Computed values

When V_O–Ti_Hf in monoclinic hafnium oxide (charge +2, on the O site with 3 Hf at 2.04 to 2.14 Å, atom: Hf with 6 O at 2.03 to 2.20 Å, 2.3 Å from the defect) is calculated with r²SCAN, the QTAIM atomic charge of Hf in the ground state is 2.62 e and the shift in the QTAIM atomic charge of Hf from its value in the defect-free crystal is -0.03 e.